Formula  Symmetry  Case  Functional  Remark  Result
trigonal Cd2Zn4S3Se3  P3m1  Zn_i[0] defect, cell size N_atoms = 48  optB88-vdW  doubtful  net spin magnetisation per cell 0.000 Bohr magnetons
monoclinic Be8Se5O3  Cm  -  r2SCAN  -  E_form -1.39 eV atom⁻¹